DFT results

RPBE on rescaled r2SCAN geometries gives an additional Cl atom in a-Ta4N (in one cell, at the most stable site, with nearby atoms Ta 2.43, Ta 2.46, Ta 2.68, Ta 2.76, Ta 2.78 Å away, without zero-point energy) (remark: not checked against measurements; a most stable site has a host atom moved to another place, and a lower one may have been missed; a learned potential made the glass) an E_sol (most stable site, per atom, vs. Cl2 gas) of 0.00 eV.

PBEsol on rescaled r2SCAN geometries gives an additional F atom in a-Hf41Si11N48 (in one cell, at the most stable site, with nearby atoms Hf 2.10, Hf 2.15, N 2.67 Å away, without zero-point energy) (remark: not checked against measurements; a learned potential made the glass) an E_sol (most stable site, per atom, vs. F2 gas) of -5.42 eV.

RPBE on rescaled r2SCAN geometries gives an extra He atom in amorphous WN (mean over cells, without zero-point energy) (remark: not checked against measurements; a learned potential made the glass) an incorporation energy at the most stable site per atom, relative to He gas of 0.96 eV.

PBEsol on rescaled r2SCAN geometries predicts that an additional N atom in a-Ru37Ta37N26 (in one cell, at the most stable site, with nearby atoms Ta 1.97, Ta 2.02, Ta 2.04, Ru 2.24, Ru 2.27 Å away, without zero-point energy) (remark: not checked against measurements; a learned potential made the glass) has an E_sol (most stable site, per atom, vs. N2 gas) of -1.19 eV.

RPBE on rescaled r2SCAN geometries predicts that an extra O atom in amorphous Pd80Si20 (mean over cells, without zero-point energy) (remark: not checked against measurements; a learned potential made the glass) has an energy of solution per solute atom at the most favorable site with respect to gas-phase triplet O2 of -0.39 eV.

PBEsol on rescaled r2SCAN geometries gives an additional H atom in a-Ru70Ta30 (in one cell, at the most stable site, with nearby atoms Ru 1.87, Ru 2.07, Ru 2.08, Ru 2.09, Ta 2.23, Ta 2.68 Å away, without zero-point energy) (remark: the same calculation in r2SCAN missed its lab check on diffusion barriers; a learned potential made the glass) an E_sol (most stable site, per atom, vs. H2 gas) of -0.49 eV.

r2SCAN gives an additional Ar atom in a-WSi2 (mean over cells, without zero-point energy) (remark: not checked against measurements; a site's energy may be too low, if the glass itself settled; a cell of the glass isn't fully settled; a most stable site has a host atom moved to another place, and a lower one may have been missed; a learned potential made the glass) an incorporation energy at the most stable site per atom, relative to Ar gas of 4.30 eV.

PBEsol on rescaled r2SCAN geometries predicts that an additional H atom in a-W4N (mean over cells, without zero-point energy) (remark: not checked against measurements; a learned potential made the glass) has an E_sol (most stable site, per atom, vs. H2 gas) of -0.38 eV.

r2SCAN gives an additional H atom in a-W36Si14N50 (in one cell, at the most stable site, with nearby atoms N 1.03, Si 2.23, W 2.63 Å away, without zero-point energy) (remark: not checked against measurements; a learned potential made the glass) an E_sol (most stable site, per atom, vs. H2 gas) of -0.47 eV.